First-principles data

r2SCAN run on IGZO (InGaZnO4) in P2/m, Ag on the Ga site, ordered cation distribution, stable (not metastable) configuration for each charge state (remark: the supercell may bias an open shell's anisotropy; not checked against measurements) finished: gradient of formation energy against tensile biaxial strain, (001) plane, charge -1, p-type limit (E_F at VBM) = -181 meV/%, strain coefficient of the formation energy for uniaxial stress along [100], tension positive, charge state q = -1, E_F = VBM = -31 meV/%
r2SCAN+rVV10 run on gallium antimonide (GaSb), H on the Sb site finished: nearest-neighbour H–Ga distance, charge state +2 = 1.56 angstrom, displacement of H from the lattice site in charge state +2 = 0.96 angstrom, nearest-neighbour H–Ga distance, charge state 0 = 1.65 angstrom, displacement of H from the lattice site in charge state 0 = 0.97 angstrom, nearest-neighbour H–Ga distance, charge state -2 = 1.66 angstrom, displacement of H from the lattice site in charge state -2 = 1.18 angstrom